DFT results

Within DFT (PBEsol), Pt_i diffusion in InGaZnO4 [P2/m] (with its cations ordered, path: the lowest for long-range travel along one line, charge +2) (remark: a rival form or path lies close; not checked against measurements) is found to have a migration volume (positive if pressure raises the barrier) of 1.7 Å³, a slope of the migration barrier with tensile biaxial strain in the (001) plane of 42 meV/% and a slope of the migration barrier with tensile strain under uniaxial stress along [100] of -22 meV/%.